compound & symmetry & case & method & d$_{min}$(H-Si) [Å] & d$_{min}$(H-Mo) [Å] & H offset from the nearest ideal Si position [Å] & site-to-site distance d for the H jump [Å] \\
\hline
Mo$_{3}$Si & Pm$\bar{3}$n & interstitial H (H$_{i}$) diffusion, rate-limiting transition state for 3D diffusion, H with 1 Si and 2 Mo neighbors & r2SCAN & 1.72 & 1.76 & 1.53 & 1.13 \\